DFT results

Task: estimate the rSCAN result for WZrSe4 (P3m1) (remark: doubtful: it includes the strain energy of another functional's geometry).
Answer: formation energy per atom -0.9 eV/atom